First-principles data

r2SCAN+rVV10 and r2SCAN predicts that KLaTe2 (R-3m) has a position of the strongest infrared absorption band of 113 cm^-1, a maximum IR mode intensity of 496 km/mol, a combined IR intensity of all vibrational modes of 697 km/mol and a highest longitudinal-optic (LO) polar mode frequency of 165 cm^-1. DFT (r2SCAN) predicts that GeSi$_{7}$Ti$_{4}$ (I2$_{1}$2$_{1}$2$_{1}$, #24) has an α$_{V}$/3 at 300 K of 9.8 10⁻⁶/K, an average linear CTE (300–1000 K) of 10.9 10⁻⁶/K, a full-QHA average linear expansion coefficient α at 300 K of 10.3 10⁻⁶/K, an electronic contribution to the thermal expansion coefficient of 0.1 10⁻⁶/K, a mean Gruneisen coefficient γ(300 K) of 1.61 and a thermal pressure slope α$_{V}$·K$_{T}$ at 300 K of 4.1 MPa/K. r2SCAN and HSE06 gives F$_{6}$MgNb (C2/m, #12) a static dielectric constant of 5.5. DFT (r2SCAN) predicts that Li$_{2}$SnF$_{6}$ (lithium hexafluorostannate) (P4$_{2}$/mnm, #136) (at a temperature of 300 K) has a percentage ratio of third-order to harmonic forces under classical thermal sampling of 20, a four-phonon percentage of the total scattering rate of heat-carrying phonons of 12 and a coherence contribution to lattice thermal conductivity in percent of 17. DFT (r2SCAN) gives Ag3Fe(CN)6 (P-31m) a vibrational Helmholtz free energy at 50 K of 94 meV atom⁻¹, a vibrational Helmholtz free energy at 100 K of 90 meV atom⁻¹, a vibrational Helmholtz free energy at 200 K of 75 meV atom⁻¹, a vibrational Helmholtz free energy at 298 K of 52 meV atom⁻¹, a vibrational Helmholtz free energy at 600 K of -53 meV atom⁻¹ and a vibrational Helmholtz free energy at 1000 K of -244 meV atom⁻¹. r2SCAN + SOC gives positive charge carriers (holes) in Bi$_{2}$La$_{2}$O$_{12}$Ti$_{3}$ (Fmm2, #42) a thermopower at 900 K for a doping level of 1e+18 cm⁻³ of 843 μV K⁻¹, a thermopower at 900 K for a doping level of 1e+19 cm⁻³ of 645 μV K⁻¹, a thermopower at 900 K for a doping level of 1e+20 cm⁻³ of 447 μV K⁻¹ and a thermopower at 900 K for a doping level of 1e+21 cm⁻³ of 250 μV K⁻¹. DFT (r2SCAN) gives Pd21Ge8 (I41/a) (at 300 K) (remark: metallic, and in good metals electrons carry most of the heat; the lattice part leaves out scattering by electrons, so may be too high) a lattice thermal conductivity along the a axis within a single 100 nm grain of 0.82 W/m·K, a lattice contribution to the thermal conductivity along b within one grain of size 100 nm of 0.82 W/m·K and a lattice thermal conductivity along the c axis within a single 100 nm grain of 0.76 W/m·K. DFT (r2SCAN) gives Ba$_{3}$O$_{6}$RhY (R$\bar{3}$c, #167) (at a temperature of 600 K) a lattice thermal conductivity along the a axis within a single 100 nm grain of 1.9 W/m·K, a lattice contribution to the thermal conductivity along b within one grain of size 100 nm of 1.9 W/m·K and a lattice thermal conductivity along the c axis within a single 100 nm grain of 3.8 W/m·K.